[r2SCAN meta-GGA] AlZn8Cu6 (space group R-3, #148): reflectivity for light of wavelength 450 nm = 49 %, reflectivity for light of wavelength 550 nm = 69 %, reflectivity for light of wavelength 633 nm = 66 %, reflectivity for light of wavelength 650 nm = 68 %
[r2SCAN meta-GGA] Pb3Cd3Y2 (space group Pmmm, #47): reflectivity for light of wavelength 450 nm = 63 %, reflectivity for light of wavelength 550 nm = 67 %, reflectivity for light of wavelength 633 nm = 69 %, reflectivity for light of wavelength 650 nm = 70 %
[r2SCAN meta-GGA] Cu15Pd2La2 (space group R-3m, #166): reflectivity for light of wavelength 450 nm = 59 %, reflectivity for light of wavelength 550 nm = 56 %, reflectivity for light of wavelength 633 nm = 58 %, reflectivity for light of wavelength 650 nm = 60 %
[r2SCAN meta-GGA] ZrNbNiP (space group P21/m): reflectivity for light of wavelength 450 nm = 50 %, reflectivity for light of wavelength 550 nm = 46 %, reflectivity for light of wavelength 633 nm = 47 %, reflectivity for light of wavelength 650 nm = 48 %
[r2SCAN meta-GGA] Sc2ZrZnC (space group P4/mmm): reflectivity for light of wavelength 450 nm = 53 %, reflectivity for light of wavelength 550 nm = 48 %, reflectivity for light of wavelength 633 nm = 40 %, reflectivity for light of wavelength 650 nm = 41 %
[r2SCAN+rVV10] Pd2Sr2As (space group C2/m, #12): reflectivity for light of wavelength 450 nm = 44 %, reflectivity for light of wavelength 550 nm = 45 %, reflectivity for light of wavelength 633 nm = 42 %, reflectivity for light of wavelength 650 nm = 42 %
[r2SCAN meta-GGA] Ga3RhMg2 (space group C2/c, #15): reflectivity for light of wavelength 450 nm = 60 %, reflectivity for light of wavelength 550 nm = 58 %, reflectivity for light of wavelength 633 nm = 59 %, reflectivity for light of wavelength 650 nm = 59 %
[r2SCAN meta-GGA] PtSi (space group Cmcm): reflectivity for light of wavelength 450 nm = 49 %, reflectivity for light of wavelength 550 nm = 45 %, reflectivity for light of wavelength 633 nm = 44 %, reflectivity for light of wavelength 650 nm = 44 %
[r2SCAN meta-GGA] Ti2Fe3Al (space group P4/mmm): reflectivity for light of wavelength 450 nm = 58 %, reflectivity for light of wavelength 550 nm = 54 %, reflectivity for light of wavelength 633 nm = 54 %, reflectivity for light of wavelength 650 nm = 54 %
[r2SCAN meta-GGA] SrPdZnGe2 (space group I-4m2): reflectivity for light of wavelength 450 nm = 50 %, reflectivity for light of wavelength 550 nm = 41 %, reflectivity for light of wavelength 633 nm = 40 %, reflectivity for light of wavelength 650 nm = 39 %
[r2SCAN meta-GGA] In3Mg6La2 (space group P-62m, #189): reflectivity for light of wavelength 450 nm = 56 %, reflectivity for light of wavelength 550 nm = 57 %, reflectivity for light of wavelength 633 nm = 60 %, reflectivity for light of wavelength 650 nm = 60 %
[r2SCAN meta-GGA] HfNbSi2P2 (space group P4mm): reflectivity for light of wavelength 450 nm = 51 %, reflectivity for light of wavelength 550 nm = 46 %, reflectivity for light of wavelength 633 nm = 43 %, reflectivity for light of wavelength 650 nm = 42 %